Computed values

rocksalt TiN in Fm3̄m, No. 225, neutral vacant Ti site (Va_Ti), 32 atoms/cell / DFT (PBE) / mean outward NN displacement Δr around the defect: 0.042 angstrom / maximum host-atom displacement Δr_max: 0.064 angstrom
Zr₆CN₅ in P3̄m1, No. 164 / TPSS / electronic density of states near the Fermi level (within about 0.4 eV): 0.302 states/eV per atom
(110) β-LiPb surface, 12.4-Å-thick slab / DFT (PBE) / electronic density of states near the Fermi level (within about 0.2 eV): 0.356 states/eV per atom
minrecordite CaZnC₂O₆ / PBE+U / average ε_∞: 3.026 / directionally averaged long-wavelength refractive index: 1.740 / extraordinary minus ordinary refractive index: -0.219; vs experiment: refractive index 1.75 (minrecordite, at 589 nm, in the basal plane)
(110) InSb-I surface, 6.8-Å-thick slab / RPBE / electron affinity: 4.2 eV; vs experiment: electron affinity 4.59 eV (single crystal, (110) face, photoelectric threshold minus gap)
(100) MoWSi₄ surface in Cmmm, No. 65, 9.0-Å-thick slab / DFT-LDA (remark: doubtful: it includes the strain energy of another functional's geometry) / surface formation energy: 2.5 J/m^2
2H-MoS₂, S-site Br (Br_S), 1-in-16 doping, with +0.75% equibiaxial strain parallel to (0001) / PBE+D3(BJ) / substitutional energy: 1.5 eV
S in P3₂21, No. 154, Sb substitutional (Sb_S), substituted fraction x = 1/27 / DFT (PBEsol) (remark: doubtful: it includes the strain energy of another functional's geometry) / substitutional energy: 0.7 eV
Si₄Ge₃C in P4̄3m, No. 215, neutral vacant Si site (Va_Si), 32-atom cell, chemical potentials of the pure elements / PET-OMat-S (machine-learned potential) / defect formation energy: 1.3 eV
ScGa₂AlN₄ in P4̄2m, No. 111, Al-site Cd (Cd_Al), substituted fraction x = 1/4 / PET-OMat-S (machine-learned potential) / substitutional energy: 4.5 eV
La₄InSnGe₄ in P4/m, No. 83 / PBE+D3(BJ) / electronic density of states near the Fermi level (within about 0.4 eV): 0.481 states/eV per atom
Ni₂GeSi, (100) thin film, thickness ≈ 9 Å, Pd substituted for the outermost Ge / DFT (PBEsol) / electronic density of states near the Fermi level (within about 0.2 eV): 0.497 states/eV per atom
(100) Pt₂InAs surface in Pmn2₁, No. 31, 7.4-Å-thick slab / DFT (PBE) / workfunction: 4.6 eV
(112̄0) In₂Ga₂AlP₅ surface in R3m, No. 160, 7.9-Å-thick slab / DFT (PBEsol) / ionization potential: 5.4 eV
SbSn2 in P2 / DFT (PBEsol) / ΔH_f: 0.0 eV atom⁻¹
PdNiGe2 in Pmn21, (100) surface, 3.5 Å film / r2SCAN meta-GGA / electronic density of states near the Fermi level (within about 0.2 eV): 0.613 states/eV per atom
(0001) D019 MgCd₃ surface, 10.0-Å-thick slab / DFT-LDA / workfunction: 4.3 eV
Mg₄AlNbO₈ in I4̄, No. 82, neutral vacant Mg site (Va_Mg), 28-atom cell, chemical potentials of the pure elements / SCAN (remark: doubtful: it includes the strain energy of another functional's geometry) / defect formation energy: 8.2 eV
NbMoCN in P3m1, (11-20) surface, 4.4 Å film / DFT (PBE) / surface formation energy: 2.6 J/m^2
SrRuO3 in Cmcm, neutral Ru vacancy, 30-atom cell / DFT (PBE) / electronic density of states near the Fermi level (within about 0.4 eV): 0.733 states/eV per atom
(010) Fe₃Co₂Ni surface in Cmmm, No. 65, 5.8-Å-thick slab / DFT (PBE) / mean nearest-neighbour (NN) spacing: 2.427 angstrom / extent of the slab's atomic coordinates along the surface normal: 4.000 angstrom / minimum nearest-neighbour distance: 2.385 angstrom
BiI₃ in P3̄1m, No. 162 / PBE+D3(BJ) / a-axis length: 7.512 angstrom / unit cell dimension c: 6.927 angstrom / density: 5.785 g/cm³ / mean nearest-neighbour (NN) spacing: 3.095 angstrom / mean layer spacing: 6.927 angstrom; vs experiment: a = 7.5, c = 6.9 Å (bimolecular hexagonal cell, electron diffraction); BiI3 (R-3): density 5.778 g/cm³ (293 K)
Ba₃EuO₄ in Pm3̄m, No. 221 / DFT (PBE) / density: 6.372 g/cm³ / mean nearest-neighbour (NN) spacing: 2.735 angstrom / a-axis length: 5.470 angstrom / mean Eu–neighbor distance (6 nearest neighbors): 2.735 angstrom / mean Ba–neighbor distance (6 nearest neighbors): 2.735 angstrom
InAg2Sb in Pmm2 / PBE+SOC / calculated E_gap: 0.0 eV